First-principles data

With ωB97X-D3(BJ), we obtain for the gas-phase adduct of Rh(NH2)2F4 with NH3 preceding protonolysis to Rh(NH2)3F3 and HF (quartet state) a separation of the hydrogen and fluorine atoms between which the reaction forms a bond of 1.60 Å and a H-F Mayer bond order (bond formed by the reaction) of 0.14. With ωB97X-D3(BJ), we obtain for the reactant complex of the gas-phase protolysis RhF6 + H2O2 → Rh(OOH)F5 + HF (quartet) a separation of the hydrogen and fluorine atoms between which the reaction forms a bond of 1.28 Å and a H-F Mayer bond order (bond formed by the reaction) of 0.32.